First-principles data

Within PW91, Cu5Sn3 [P-6m2] is found to have a density of states within about 0.2 eV of the Fermi energy of 0.300 states/eV per atom.

Ru7Co [#47] was studied in vdW-DF-C09, where its density of states within about 0.2 eV of the Fermi energy equals 1.219 states/eV per atom, its electron spin polarization in an energy window around EF equals -2.68 % and its maximum local spin moment equals 0.684 μ_B.

Within PBE, cubic LaTiO3 is found to have a density of states within about 0.2 eV of the Fermi energy of 0.398 states/eV per atom.

1T-TaS2 [P-3m1] was studied in PBE, where its density of states within about 0.2 eV of the Fermi energy equals 0.468 states/eV per atom and its average Fermi velocity equals 5.561 10⁵ m/s.

Within LAK, Fe7Pt [#229] (in the Fe7Co lattice) is found to have a density of states within about 0.2 eV of the Fermi energy of 0.431 states/eV per atom, an electron spin polarization in an energy window around EF of -49.31 % and a maximum local spin moment of 2.990 μ_B.

MnFeNi6 [#123] was studied in LDA, where its density of states within about 0.2 eV of the Fermi energy equals 0.891 states/eV per atom, its electron spin polarization in an energy window around EF equals -17.19 % and its maximum local spin moment equals 2.914 μ_B.

ScAlTe2H2 [Pmm2] was studied in LDA (remark: doubtful: the k-mesh, or the interpolation on it, may be too coarse), where its density of states within about 0.2 eV of the Fermi energy equals 0.202 states/eV per atom.

Li3In [#221] was studied in PBEsol, where its density of states within about 0.2 eV of the Fermi energy equals 0.443 states/eV per atom and its average Fermi velocity equals 8.061 10⁵ m/s.

Within LDA (VWN), WCrN2 [#156] (in the WMoN2 lattice) is found to have a density of states within about 0.2 eV of the Fermi energy of 0.431 states/eV per atom, an average Fermi velocity of 2.489 10⁵ m/s, an electron spin polarization in an energy window around EF of 8.51 % and a maximum local spin moment of 1.619 μ_B.

In2Al3PSb4 [#160] was studied in BLYP (remark: doubtful), where its density of states within about 0.2 eV of the Fermi energy equals 0.040 states/eV per atom.

PdMoTe4 [P-3m1] was studied in rev-vdW-DF2, where its density of states within about 0.2 eV of the Fermi energy equals 0.653 states/eV per atom.

Within r²SCAN, Ag2BiSn [P-6m2] is found to have a density of states within about 0.2 eV of the Fermi energy of 0.383 states/eV per atom and an average Fermi velocity of 10.64 10⁵ m/s.

Within PBE, ScRuP [#189] ((0001)-plane biaxial strain: -2%) is found to have a density of states within about 0.2 eV of the Fermi energy of 0.335 states/eV per atom, an energy relative to the unstrained structure of 13.09 meV atom⁻¹ and an average in-plane stress (tensile positive) of -7.055 GPa.

Within PBEsol, Hf6NiSb2 [#189] ((0001)-plane biaxial strain: -1%) is found to have a density of states within about 0.2 eV of the Fermi energy of 0.630 states/eV per atom and an average in-plane stress (tensile positive) of -2.463 GPa.

L12 YIn3 was studied in r²SCAN, where its density of states within about 0.2 eV of the Fermi energy equals 0.447 states/eV per atom, its polycrystalline shear modulus in the Voigt-Reuss-Hill approximation equals 28.39 GPa, its Hill Young's modulus EH equals 73.60 GPa, its stiffness matrix element C11 equals 97.51 GPa, its stiffness matrix element C12 equals 41.54 GPa and its stiffness matrix element C44 equals 28.66 GPa.

Within r²SCAN, RuCo2PtAl4 [Cmmm] is found to have a density of states within about 0.2 eV of the Fermi energy of 0.340 states/eV per atom.